| Formula | Symmetry | System | Theory | Remark | ΔE relative to the FM-initialized calculation [meV per Fe atom] |
|---|---|---|---|---|---|
| Fe5 Pd1 Pt6 | Cmmm, no. 65 | magnetic moments reversed on every other (100) plane | r2SCAN | doubtful: it includes the strain energy of another functional's geometry | 209.1 |
| Sr2FeWO6 | Fm-3m | no spin | LDA+U | - | 667.9 |